First-principles data

Randomly distributed substitutional Zr on Si sites in nickel monosilicide (Pnma, No. 62) (concentration 12% on the silicon sublattice, 6.2 per 100 sites overall) was studied in LDA on PBEsol geometries (remark: many defects may have changed form on relaxing; a cell changed shape, which a film might not allow), where its N(E_F) equals 0.34 states/(eV atom).
A free-standing 0.87 nm thick (110) film of Ru2Al3 (I4/mmm) (4 atomic layers) was studied in DFT (r2SCAN), where its N(E_F) equals 0.410 states/(eV atom).
Within PBEsol on rescaled r2SCAN geometries, a free-standing 0.62 nm diameter [10-10] nanowire of Cu2Al3 (P-3m1) (15 atoms per repeat, as Al9Cu6) (remark: run without spin, though it may be magnetic) is found to have a N(E_F) of 0.874 states/(eV atom).
A substrate-free layer, 1.61 nm thick, parallel to the (10-10) plane of tantalum disilicide (P6_222, No. 180) (23 atomic planes thick, silicon outermost on each side, initially 0.66 Å from the silicon plane beneath) was studied in RPBE on rescaled r2SCAN geometries, where its N(E_F) equals 0.462 states/(eV atom).
Within DFT (r2SCAN), a free-standing [001] NW (diameter 0.43 nm) of titanium disilicide (Fddd, No. 70) (crystal axes a, b, c in increasing length, each repeating unit containing 9 atoms as Ti3Si6) (remark: partly reconstructed from the ideal cut; magnetic here, unlike the bulk, perhaps spuriously; another spin state competes) is found to have a Fermi-level density of states D(E_F) after broadening (E_F lying in the energy gap) of 0.0098 states/(eV atom).
A free-standing [100] NW (diameter 0.58 nm) of platinum dialuminide (Fm-3m, No. 225) (9-atom Al6Pt3 repeat unit) was studied in PBEsol + non-self-consistent spin-orbit coupling on rescaled r2SCAN geometries, where its Fermi-level density of states D(E_F) after broadening (E_F lying in the energy gap) equals 0.0037 states/(eV atom).
Randomly distributed substitutional Cu on Ni sites in nickel monoaluminide (Pm-3m, No. 221) (concentration 50% on the nickel sublattice, 25.0 per 100 sites overall) was studied in r2SCAN on PBEsol geometries, where its N(E_F) equals 0.21 states/(eV atom).
Within DFT (r2SCAN), a substrate-free layer, 0.65 nm thick, parallel to the (0001) plane of osmium (P6_3/mmc, No. 194) (3 layers of atoms, upper face decorated with ordered oxygen adatoms at an areal density of 7.7 nm⁻²) is found to have an electronic density of states D(E_F) per atom of the conducting material of 0.753 states/(eV atom).
Randomly placed F atoms on N sites in ZrN (Fm-3m) (2.9 per 100 lattice sites, or 6% of the N sites) was studied in DFT (PBEsol), where its N(E_F) equals 0.33 states/(eV atom).
Within r2SCAN on PBEsol geometries, randomly placed Pt atoms on Mo sites in Mo (Im-3m) (3.0 per 100 lattice sites) is found to have a N(E_F) of 0.60 states/(eV atom).
Within PBEsol on rescaled r2SCAN geometries, a free-standing 1.75 nm thick (110) film of HfN (Fm-3m) (11 atomic layers) is found to have a N(E_F) of 0.358 states/(eV atom).
Within r2SCAN on PBEsol geometries, antisite disorder in CaSi (Cmcm) (long-range order parameter 0.75, where 1 is ordered and 0 random) (remark: the lattice partly rebuilt itself on relaxing; a cell changed shape, which a film might not allow) is found to have a N(E_F) of 0.31 states/(eV atom) and a ΔE per atom with respect to the ideal crystal of 0.214 eV/atom.
B atoms randomly occupying interstitial sites in scandium trialuminide (Pm-3m, No. 221) (defect-to-lattice-site ratio 12.0:100) was studied in r2SCAN on PBEsol geometries, where its N(E_F) equals 0.34 states/(eV atom).
Within DFT (r2SCAN), a free-standing 0.49 nm diameter [010] nanowire of Cu3Al (Pmmn) (with the a axis shorter than b, 8 atoms per repeat, as Al2Cu6) (remark: magnetic here, unlike the bulk, perhaps spuriously; another spin state competes) is found to have a N(E_F) of 0.249 states/(eV atom).
Within DFT (r2SCAN), a free-standing 0.48 nm diameter [110] nanowire of OsSi (Pm-3m) (6 atoms per repeat, as Os3Si3) (remark: partly reconstructed from the ideal cut; another spin state competes) is found to have a Fermi-level density of states D(E_F) after broadening (E_F lying in the energy gap) of 0.179 states/(eV atom).
Randomly distributed Si vacancies in rhodium silicide (Pnma, No. 62) (concentration 24% on the silicon sublattice, 12.0 per 100 sites overall) was studied in DFT (PBEsol) (remark: the lattice partly rebuilt itself on relaxing; a cell changed shape, which a film might not allow; not fully relaxed), where its N(E_F) equals 0.43 states/(eV atom).
Within PBEsol on rescaled r2SCAN geometries, a substrate-free layer, 2.27 nm thick, parallel to the (110) plane of ruthenium monosilicide (Pm-3m, No. 221) (11-atomic-layer-thick film) is found to have a N(E_F) of 0.216 states/(eV atom).
A free-standing [110] NW (diameter 0.78 nm) of tantalum nitride (Fm-3m, No. 225) (14-atom Ta7N7 repeat unit) was studied in PBEsol on rescaled r2SCAN geometries, where its N(E_F) equals 0.230 states/(eV atom).
Randomly distributed substitutional Ag on Al sites in aluminum (Fm-3m, No. 225) (defect-to-lattice-site ratio 12.0:100) was studied in r2SCAN on PBEsol geometries, where its N(E_F) equals 0.36 states/(eV atom).
A free-standing 0.67 nm thick (101) film of Os2Al3 (I4/mmm) (11 atomic layers, both faces Al-terminated and cut 0.59 Å above the next Al layer) was studied in PBEsol + non-self-consistent spin-orbit coupling on rescaled r2SCAN geometries, where its N(E_F) equals 0.617 states/(eV atom).
Randomly distributed substitutional Zn on Ir sites in iridium (Fm-3m, No. 225) (defect-to-lattice-site ratio 12.0:100) was studied in DFT (PBEsol), where its N(E_F) equals 0.88 states/(eV atom).
Randomly distributed substitutional C on Mo sites in trimolybdenum silicide (Pm-3n, No. 223) (concentration 8% on the molybdenum sublattice, 6.2 per 100 sites overall) was studied in DFT (PBEsol) (remark: many defects may have changed form on relaxing), where its N(E_F) equals 0.52 states/(eV atom).
Within DFT (PBEsol), randomly distributed substitutional B on Si sites in cobalt monosilicide (P2_13, No. 198) (starting from ferromagnetic order, with defects on 12% of silicon positions, or 6.2 out of 100 sites in the crystal) is found to have a N(E_F) of 0.58 states/(eV atom).
Within PBEsol on rescaled r2SCAN geometries, a free-standing 1.6 nm thick (110) film of Ta2Si (I4/mcm) (15 atomic layers, both faces Ta-terminated and cut 0.75 Å above the next Si layer) is found to have a N(E_F) of 0.750 states/(eV atom).
A substrate-free layer, 1.12 nm thick, parallel to the (101) plane of copper dialuminide (I4/mcm, No. 140) (18 atomic layers, Al termination top and bottom, bulk-truncated d_12(Al–Cu) = 0.34 Å, ordered F adatoms (4.3 nm⁻²) on the top face only) was studied in RPBE on rescaled r2SCAN geometries, where its electronic density of states D(E_F) per atom of the conducting material equals 0.331 states/(eV atom).
A substrate-free layer, 1.08 nm thick, parallel to the (001) plane of zirconium trialuminide (I4/mmm, No. 139) (D0₂₃ structure, symmetric Al-terminated slab of 7 layers, cut 2.14 Å above the next layer containing both Al and Zr) was studied in PBEsol + non-self-consistent spin-orbit coupling on rescaled r2SCAN geometries, where its N(E_F) equals 0.513 states/(eV atom).
Within PBEsol on rescaled r2SCAN geometries, a free-standing [110] NW (diameter 0.48 nm) of ditungsten nitride (I4_1/amd, No. 141) (9-atom W6N3 repeat unit) (remark: partly reconstructed from the ideal cut; functionals differ widely on its moments) is found to have a N(E_F) of 0.387 states/(eV atom).
A substrate-free layer, 1.45 nm thick, parallel to the (010) plane of platinum silicide (Pnma, No. 62) (8-atomic-layer-thick film) was studied in RPBE on rescaled r2SCAN geometries, where its N(E_F) equals 0.331 states/(eV atom).
Randomly distributed substitutional F on Co sites in cobalt disilicide (Fm-3m, No. 225) (concentration 36% on the cobalt sublattice, 12.1 per 100 sites overall) was studied in LDA on PBEsol geometries (remark: the lattice partly rebuilt itself on relaxing; a cell changed shape, which a film might not allow), where its N(E_F) equals 0.23 states/(eV atom).
A free-standing [110] NW (diameter 0.57 nm) of purple plague (Fm-3m, No. 225) (6-atom Al4Au2 repeat unit) was studied in DFT (r2SCAN) (remark: partly reconstructed from the ideal cut; magnetic here, unlike the bulk, perhaps spuriously; another spin state competes), where its Fermi-level density of states D(E_F) after broadening (E_F lying in the energy gap) equals 0.0716 states/(eV atom).
A substrate-free layer, 2.94 nm thick, parallel to the (100) plane of cobalt (Fm-3m, No. 225) (17-atomic-layer-thick film) was studied in r2SCAN on rescaled PBEsol geometries (remark: a lower magnetic state may have been missed), where its N(E_F) equals 0.650 states/(eV atom).
Within DFT (PBEsol), randomly distributed substitutional Ru on Ti sites in titanium nitride (Fm-3m, No. 225) (concentration 6% on the titanium sublattice, 2.9 per 100 sites overall) is found to have a N(E_F) of 0.42 states/(eV atom).